DFT results

Q: What does r²SCAN shifted to the HSE06 gap give for RuCs2Cl2F4 (space group Fmmm)?
A: The refractive index at long wavelengths is 1.68, the electronic permittivity is 2.82, the refractive index at 589 nm is 1.71, the birefringence at long wavelengths is 0.172, the birefringence at 589 nm is 0.203 and the onset of direct absorption at 1 per μm is 3.61 eV.

Q: What does r²SCAN give for MgZr<sub>3</sub>Fe<sub>8</sub> (space group R3m)?
A: The field gradient Vzz (Mg) is 0.03 ×10²¹ V/m².

Q: What does r²SCAN + SOC give for Zn<sub>2</sub>SnSiAs<sub>4</sub> (space group I-4)?
A: The valence split off energy is 0.30 eV, the valence spin splitting is 0.00 meV and the conduction spin splitting is 0.00 meV.

Task: estimate the r²SCAN result for VCr3 (space group Immm).
Answer: plasma frequency 4.38 eV, rms Fermi velocity 3.86 ×10⁵ m/s, resistivity times mean free path 11.1 ×10⁻¹⁶ Ω m², lowest plasma frequency 3.50 eV, highest plasma frequency 5.48 eV and resistivity times mean free path along best axis 6.86 ×10⁻¹⁶ Ω m²